crystal, symmetry, theory, cell volume per atom [Å^3/atom]
SrPbS3, R3m, PET-MAD-S 1.6 (machine-learned potential), 24.8
Ga2B3P5, Imm2, MACE-MPA-0 (machine-learned potential), 14.6